DFT results

In2O3 in the amorphous phase, In atom (bonded to 6 O; to 5 O without the defect; 3.51 Å from the defect) at an O vacancy holding one H (charge +1; as H on metal; the missing O was bonded to 3 In; nearest metals In at 2.1 Å, In at 2.2 Å, In at 2.3 Å, In at 3.1 Å and In at 3.2 Å) / LAK on r2SCAN geometries (remark: such values missed their lab check, which had only other elements; a learned potential made the glass) / C_Q (e²qQ/h) of ¹¹⁵In 283 MHz
α-cristobalite SiO2(101) with a single-silanol density of 4.9 nm⁻², band of the Si-O stretch of OH bonded to Si (one mode per cell) at the reacting site after the step O-H* + RuCp2 → O-Ru(C5H5)* + CpH, 1.6 nm² cell / DFT-PBEsol (remark: the product may have lower forms) / average bond length for the stretching mode 1.638 angstrom
ordered Mg0.25Zn0.75Se (space group #215), substitutional molybdenum on the magnesium site, an ordered alloy / r2SCAN with HSE06 band edges (remark: less sure for a partly filled d or f shell; the host's gap may be too narrow) / E(2+/+) - E_VBM 1.19 eV / E_CBM - E(2+/+) 1.45 eV / E(+/0) - E_VBM 1.78 eV / E_CBM - E(+/0) 0.86 eV
regular Si-O bond near the a-Al2O3/a-SiO2 interface, 0.4 Å into the amorphous Al2O3 from interface 1, total charge 0, reaction: Si-O + H2 → Si-H + H-O / DFT-r2SCAN (remark: one path at one site in one model; not checked against measurements) / energy of the reaction-path starting point relative to the neutral site and H2 at infinite separation 0.05 eV / EFS − E(site⁰) − E(H2, gas) 0.88 eV